[r2SCAN+rVV10] Al(111) [Fm-3m]/ZrS₃(001) [P2₁/m] junction (remark: this method failed a lab check: work of separation): work of separation per unit area = 0.688 J/m2
[r2SCAN+rVV10 with HSE06 band edges] BN(0001) [P6₃/mmc]/InGaN₂(010) [Pmc2₁] [wurtzite (10-10)]: valence band offset of BN with respect to InGaN₂ = -0.497 eV, conduction band offset of BN with respect to InGaN₂ = 3.43 eV
[G0W0 with spin-orbit coupling] tetragonal calcium wolframate: computed band gap = 6.53 eV
[dielectric-dependent PBE0] a-Ga₀.₆Zr₀.₄O₁.₀₃N₀.₄₄/GaN gate stack (remark: a learned potential made the glass): computed gate dielectric bandgap = 4.02 eV
[r2SCAN+rVV10] AlN(10-10) [P6₃mc]/NaH(100) [Fm-3m] junction: work of separation per unit area = 1.28 J/m2, minimum distance across the interface d_min = 1.71 Å, interfacial dipole shift = 3.11 eV
[r2SCAN+rVV10] CuAu₃(100) [Pm-3m]/AgLaOS(102) [P4/nmm] junction: minimum distance across the interface d_min = 1.94 Å, interfacial dipole shift = 0.857 eV
[r2SCAN+rVV10] Cu(111) [Fm-3m]/MnTiO₃(0001) [R-3] junction: minimum distance across the interface d_min = 2.32 Å, interfacial dipole shift = 1.71 eV
[r2SCAN+rVV10] Fm-3m Li2Se(110) on Ia-3d Y3Al5O12(110): minimum distance across the interface d_min = 1.83 Å
[r2SCAN+rVV10 with HSE06 band edges] Pnma Sr2Si(010) on R-3c Al2O3(0001), fit 2: valence band offset of Sr₂Si with respect to Al₂O₃ = 5.96 eV, conduction band offset of Sr₂Si with respect to Al₂O₃ = -1.45 eV
[r2SCAN+rVV10 with HSE06 band edges] P-62m NaO(0001) on Fm-3m HfO2(111): valence band offset of NaO with respect to HfO₂ = 0.654 eV, conduction band offset of NaO with respect to HfO₂ = -0.801 eV
[r2SCAN+rVV10] Ca₅P₃O₁₂F(0001) [P6₃/m]/MoS₂(0001) [R3m] junction: work of separation per unit area = 0.296 J/m2, minimum distance across the interface d_min = 2.91 Å, interfacial dipole shift = -0.117 eV
[r2SCAN+rVV10] Ag(111) [Fm-3m]/ZnP₂(001) [P4₃2₁2] junction: minimum distance across the interface d_min = 2.54 Å, interfacial dipole shift = 0.308 eV
[r2SCAN+rVV10] Cmcm CaAg(010) on Pm-3m HfRu(111): work of separation per unit area = 2.57 J/m2, minimum distance across the interface d_min = 2.69 Å, contact potential difference Φ(CaAg) − Φ(HfRu) = -1.34 eV
[r2SCAN+rVV10] P42/nmc Nb4O5(101) on P6/mmm HfB2(11-20): work of separation per unit area = 2.90 J/m2, minimum distance across the interface d_min = 1.46 Å, contact potential difference Φ(Nb₄O₅) − Φ(HfB₂) = -0.698 eV
[HSE06 with spin–orbit coupling] InAs/Ga0.375In0.625As on a (001) Ga0.375In0.625As substrate: conduction band offset of Ga0.375In0.625As with respect to InAs = 0.0819 eV, valence band offset of InAs with respect to Ga0.375In0.625As = 0.113 eV, computed band gap Eg of InAs = 0.325 eV, computed band gap Eg of Ga0.375In0.625As = 0.520 eV
[r2SCAN+rVV10] 1L-MoSSe/1L-MoSe₂: Eb = 17.4 meV/Å^2, d_interlayer = 3.54 Å, dipole-induced potential step at the interface = -0.00633 eV